a-Al25Hf12.5O62.5, interstitial hydrogen atom, mean over sites, Fermi level at the valence band's top, against H2 molecules | HSE (remark: this method failed its lab check; a learned potential made the glass; the carrier often lies away from the defect) | defect formation enthalpy in charge state 0: 1.93 eV
a-Al2O3-SrO-HfO2 (molar ratio 40.8:31:28.2) | r2SCAN+rVV10 (remark: a learned potential made the glass) | mean Born effective charge (BEC) on aluminum atoms: 2.69 e | mean Born effective charge (BEC) on hafnium atoms: 4.45 e | mean Born effective charge (BEC) on oxygen atoms: -2.01 e | mean Born effective charge (BEC) on strontium atoms: 2.47 e
a-As40Ge20Se40 | r2SCAN+rVV10 (remark: a learned potential made the glass) | mean Born effective charge (BEC) on arsenic atoms: 0.31 e | mean Born effective charge (BEC) on germanium atoms: 2.21 e | mean Born effective charge (BEC) on selenium atoms: -1.42 e
a-ZrO2-Nb2O5 (molar ratio 87:13) | r2SCAN+rVV10 (remark: a learned potential made the glass) | material density: 5.281 g/cm³ | E: 120.086 GPa | average cation coordination number: 6.362 | mean bond length: 2.100 angstrom | per-atom formation energy: -3.451 eV/atom
amorphous Si77Al14Mg9 oxide | r2SCAN+rVV10 (remark: a learned potential made the glass) | material density: 2.348 g/cm³ | E: 71.931 GPa | average cation coordination number: 4.071 | mean bond length: 1.682 angstrom | per-atom formation energy: -2.972 eV/atom
amorphous W68Y20Al12 alloy | r²SCAN (remark: a learned potential made the glass; the alloy has partly unmixed) | vibrational specific heat (harmonic, T = 100 K): 0.119 J g⁻¹ K⁻¹ | vibrational specific heat (harmonic, T = 150 K): 0.142 J g⁻¹ K⁻¹ | vibrational specific heat (harmonic, T = 200 K): 0.153 J g⁻¹ K⁻¹ | vibrational specific heat (harmonic, T = 250 K): 0.159 J g⁻¹ K⁻¹ | vibrational specific heat (harmonic, T = 300 K): 0.163 J g⁻¹ K⁻¹ | vibrational specific heat (harmonic, T = 400 K): 0.166 J g⁻¹ K⁻¹
a-Y2O3-ZrO2 (molar ratio 33.3:66.7) | r2SCAN+rVV10 (remark: a learned potential made the glass) | high-frequency dielectric constant: 4.30 | total static dielectric constant: 20.8
amorphous GeO2-doped SiO2 (13 mol% GeO2) | r2SCAN+rVV10 (remark: a learned potential made the glass; the cells have voids; this method failed its lab check; its conductivities tend to be low) | κ at 300 K in the Allen-Feldman model: 0.853 W/m·K | thermal diffusivity D at T = 300 K: 0.511 mm²/s